OH-terminated amorphous HfO2 (6.7 OH nm⁻²), reaction O-H* + HfCpCl3 → O-Hf(C5H5)Cl2* + HCl (HfCpCl3 = trichloro(cyclopentadienyl)hafnium) at a full inhibitor layer of (dimethylamino)trimethylsilane (bound by SiMe3(NMe2) + H* → SiC3H9* + C2H7N; 2.5 per nm²), less one molecule per cell,, 1.19 nm² supercell by HSE06-D3(BJ)//r2SCAN+rVV10 (remark: not checked against measurements; one patch of a glass that a learned potential made) → transition-state energy (relative to the separated reactants) -0.31 eV, activation barrier (from the adsorbed state) 1.20 eV, shift of the transition-state energy by the inhibitor (inhibited less uninhibited surface, each at its best site) 1.10 eV, reaction energy (from the separated reactants to the adsorbed products) -0.53 eV, reaction energy (from the separated reactants to the separated products) -0.35 eV
amorphous TiSi2O6, reaction Ti-O + H2O → Ti-OH + H-O of one molecule with one Ti-O bond, at one 1.8 Å bond picked as typical, with the attacked Ti bonded to 5 O, and the leaving O to 1 Si and 1 Ti at an angle of 123° to the bond by rev-vdW-DF2 on r2SCAN+rVV10 geometries (remark: barely checked against measurements; a learned potential made the glass; probably about 0.2 eV too low, to judge by coupled cluster on molecules; the search is unsure in glasses with a metal; the attacked bond doesn't fully break; a higher saddle may lie on the way) → transition-state energy (relative to the free gas and the empty glass) 0.57 eV
bare W(110) surface, reaction ZrCl4 → ZrCl3* + Cl* at a full inhibitor layer of aniline (bound by aniline → C6H6N* + ½ H2; 2.0 per nm²), less one molecule per cell,, 1.48 nm² supercell by optB88-vdW//r2SCAN+rVV10 (remark: not checked against measurements) → transition-state energy (relative to the separated reactants) -3.18 eV, activation barrier (from the adsorbed state) 0.27 eV, reaction energy (from the separated reactants to the adsorbed products) -3.17 eV
OH-terminated amorphous SiO2 (4.1 OH nm⁻²), reaction O-[C4H12NSi]* + Mo(NtBu)2(NMe2)2 → O-Mo(NtBu)2(NMe2)* + [C4H12NSi]NMe2 (Mo(NtBu)2(NMe2)2 = bis(tert-butylimido)bis(dimethylamido)molybdenum) at a full inhibitor layer of bis(dimethylamino)dimethylsilane (bound by SiMe2(NMe2)2 + H* → SiC4H12N* + C2H7N; 2.1 per nm²), 1.45 nm² supercell by ωB97M-V//r2SCAN+rVV10 (remark: not checked against measurements; from a constrained structure, not a true saddle; one patch of a glass that a learned potential made; the slab has a lower form) → transition-state energy (relative to the separated reactants) 0.87 eV, activation barrier (from the adsorbed state) 1.77 eV
m-ZrO2(-111) hydroxylated with 4.5 bridging OH nm⁻², reaction O-H* + Hf(NMe2)4 → O-Hf(NMe2)3* + HNMe2 (Hf(NMe2)4 = tetrakis(dimethylamido)hafnium) at a full inhibitor layer of butanethiol (bound by BuSH + OH* → C4H9S* + H2O; 3.0 per nm²), 1.33 nm² supercell by r2SCAN+rVV10 (remark: not checked against measurements) → transition-state energy (relative to the separated reactants) 0.25 eV, activation barrier (from the adsorbed state) 1.26 eV, shift of the transition-state energy by the inhibitor (inhibited less uninhibited surface, each at its best site) 2.73 eV, reaction energy (from the separated reactants to the adsorbed products) -0.67 eV, reaction energy (from the separated reactants to the separated products) -0.58 eV
amorphous Si3N4 with 4.3 NH2 and 4.3 NH per 100 Å² of surface, reaction [C2H3O2]* + Hf(NMe2)4 → NMe2* + [C2H3O2]Hf(NMe2)3 (Hf(NMe2)4 = tetrakis(dimethylamido)hafnium) at a full inhibitor layer of acetic acid (bound by AcOH + NH2* → C2H3O2* + NH3; 4.3 per nm²), 1.16 nm² supercell by r2SCAN+rVV10 (remark: not checked against measurements; an unconfirmed saddle; its edge-sharing tetrahedra may be unusually reactive; one patch of a glass that a learned potential made; the slab has a lower form) → transition-state energy (relative to the separated reactants) 0.72 eV, activation barrier (from the adsorbed state) 1.59 eV
bare Cu(111) surface, reaction [C5H4N]* + HfCl4 → Cl* + [C5H4N]HfCl3* at a full inhibitor layer of pyridine (bound by pyridine → C5H4N* + ½ H2; 4.7 per nm²), less one molecule per cell,, 1.48 nm² supercell by rev-vdW-DF2//r2SCAN+rVV10 (remark: not checked against measurements; from a constrained structure, not a true saddle) → transition-state energy (relative to the separated reactants) 0.83 eV, activation barrier (from the adsorbed state) 1.43 eV
a-SiOCN containing 11 at.% H (Si40O40N18C10H14 cell), reaction Si-O + NH3 → Si-NH2 + H-O of one molecule with one Si-O bond, average of 3 typical bonds by PBE0-D3(BJ) on r2SCAN+rVV10 geometries (remark: barely checked against measurements; the glass is a bond-switching model; probably about 0.2 eV too low, to judge by coupled cluster on molecules; at some sites the attacked bond doesn't fully break; at some sites the search may have missed a lower form) → transition-state energy (relative to the free gas and the empty glass) 2.16 eV, activation barrier (from the molecule's lowest state beside the bond) 2.73 eV
clean a-Al2O3 surface, reaction O-[C4H12NSi]* + HfCl4 → O-HfCl3* + [C4H12NSi]Cl* at a full inhibitor layer of (dimethylamino)trimethylsilane (bound by SiMe3(NMe2) → SiC4H12N* + CH3*; 0.9 per nm²), 1.11 nm² supercell by HSE06-D3(BJ)//r2SCAN+rVV10 (remark: not checked against measurements; from a constrained structure, not a true saddle; one patch of a glass that a learned potential made) → transition-state energy (relative to the separated reactants) -0.16 eV, activation barrier (from the adsorbed state) 2.52 eV
a-Si4O5N2, reaction Si-N + NH3 → Si-NH2 + H-N of one molecule with one Si-N bond, average of 3 typical bonds by r2SCAN+rVV10 (remark: barely checked against measurements; a learned potential made the glass; probably about 0.2 eV too low, to judge by coupled cluster on molecules; at some sites the attacked bond doesn't fully break; at some sites a higher saddle may lie on the way) → transition-state energy (relative to the free gas and the empty glass) 2.21 eV
TiN(100) (clean surface), reaction Ru(EtCp)2 → C14H17Ru* + H* (by C-H scission, with the H going to the surface's N; Ru(EtCp)2 = bis(ethylcyclopentadienyl)ruthenium), 1.16 nm² supercell by RPBE//r2SCAN+rVV10 (remark: r2SCAN+rVV10 missed its lab check on barriers; crowded by its periodic images) → transition-state energy (relative to the separated reactants) 2.09 eV
H-terminated Si(111) with one H per top-layer Si atom, etch step (*Si)GeCl3 + H(g) → *Si• + GeHCl3(g) (H• breaking the last Ge-Si back bond, from the Ge side), 1.15 nm² surface cell by RPBE//r2SCAN+rVV10 (remark: r2SCAN+rVV10 missed its lab check on barriers; semilocal DFT tends to lower or remove radicals' barriers; the saddle covers only a later part of the step) → transition-state energy (relative to the separated reactants) -0.02 eV